According to PBEsol, rhombohedral NiLi3Si in No. 160 has a formation energy per atom of -0.32 eV atom⁻¹.